Task: estimate the DFT (r2SCAN) result for an O atom (bonded to 1 In and 2 Ga; 2.64 Å from the defect) at an O vacancy holding two H (charge +2; as one H on metal and a hydroxyl; the missing O was bonded to 2 In, 1 Ga and 1 Zn; nearest metals Ga at 1.9 Å, In at 2.2 Å, In at 2.6 Å, Zn at 2.6 Å and Zn at 3.5 Å) in amorphous InGaZnO4 of low density (4.75 g/cm³) (remark: such values missed their lab check; a learned potential made the glass).
Answer: ¹⁷O quadrupole coupling constant (C_Q) -4.71 MHz and EFG asymmetry parameter η 0.65

Q: What does r²SCAN molecular dynamics give for the silicon recoil atom in SiO2 (α-quartz structure, bonded to 4 O, 180-atom cell at 0 K, kicked along [0.5 0.5 -1 -0.51], 36° from pointing at a bonded neighbour, on a line that passes 0.7 Å from the O atom 3.4 Å ahead, one trajectory after a recoil of 39.1 eV)?
A: The time to peak potential energy is 88.9 fs, the distance of the primary knock-on atom (PKA) from its initial position when the potential energy is highest is 3.33 Å, the closest approach between any two oxygen atoms in the cell is 1.99 Å, the minimum O–Si pair separation r_min attained in the simulation box is 1.21 Å and the closest approach between any two silicon atoms in the cell is 2.09 Å.